Q: What does LAK give for D019 Al₃Ti?
A: The energy of formation is -0.35 eV per atom.
As measured, Al3Ti (γ, I4/mmm) has a formation enthalpy of -142.3 kJ/mol, or -0.3687 eV/atom.

Task: estimate the DFT (PBEsol) result for HgCd3Se4 (space group P-43m).
Answer: lowest optical phonon at the zone centre (negative if imaginary) 27.73 cm⁻¹

Task: estimate the GW (G₀W₀@r2SCAN) result for rhombohedral Mg₄KSb₃ (space group R3̄m) (under biaxial strain of +2% in the (0001) plane).
Answer: calculated smallest direct gap 1.591 eV

Task: estimate the DFT (PBEsol) result for rhombohedral ordered Ga₀.₅Al₀.₅N (space group R3̄m).
Answer: volume 8.9 Å³ per atom

Task: estimate the DFT-LDA result for C15 Bi₂Rb.
Answer: energy of formation -0.33 eV per atom

Q: What does MACE-MPA-0 (machine-learned potential) give for Na3Ca3P2Sb (space group P-62m)?
A: The volume is 24.9 Å³ per atom.

Q: What does DFT (PBEsol) give for tetragonal CuAu₃ (space group I4/mmm) (under biaxial strain of +2.4% in the (100) plane, other dimensions fixed) (remark: without LO-TO splitting)?
A: The top optical phonon is 142 cm⁻¹.

Q: What does HSE06 hybrid DFT give for monoclinic SnTi₂Ca₂O₈ (space group C2/m)?
A: The lattice constant a is 11.27 Å, the lattice constant b is 6.084 Å, the lattice constant c is 5.231 Å, the density is 4.199 g/cm³, the mean distance to the nearest neighbour is 2.005 Å and the β of the conventional cell is 111.3 °.

Task: estimate the HSE06+D3(BJ) result for monoclinic Ge₂TeS₂Se (space group Cm).
Answer: energy of formation -0.26 eV per atom

Q: What does PET-MAD-S 1.6 (machine-learned potential) give for orthorhombic AlZr₄Sc (space group Cmmm)?
A: The energy of formation is -0.15 eV per atom.

Task: estimate the r2SCAN meta-GGA result for rhombohedral BiLuO₃ (space group R3̄) (in the LaBiO₃ lattice).
Answer: mean distance to the nearest neighbour 2.192 Å and mean distance from the Lu site to its 6 nearest neighbours 2.316 Å

Q: What does DFT (PBEsol) give for MoAs (space group P-6m2) (remark: without LO-TO splitting)?
A: The top optical phonon is 298 cm⁻¹.

Q: What does r2SCAN+D3(BJ) give for monoclinic InHf₅N₄ (space group Pm)?
A: The density of states within about 0.4 eV of the Fermi level is 0.261 states/eV per atom, the shear modulus (Hill average) is 108.3 GPa, the Young's modulus (Hill average) is 271.1 GPa, the highest zone-centre vibration of the computed cell is 567.9 cm⁻¹, the energy of mixing from In3N2 and Hf3N2 in the R-3m structure is -75.02 meV/atom and the Poisson's ratio (Hill average) is 0.252.

Task: estimate the DFT-LDA result for PdS2Cl2 (space group C2/m).
Answer: volume 19.3 Å³ per atom

Q: What does DFT (PBEsol) give for rhombohedral Li₄KNBr₂ (space group R3̄m)?
A: The energy of formation is -1.04 eV per atom.

Q: What does DFT-LDA give for Ga2Se2Te (space group R-3m) (+0.5% biaxial strain in the (0001) plane)?
A: The lowest optical phonon at the zone centre (negative if imaginary) is -36.20 cm⁻¹.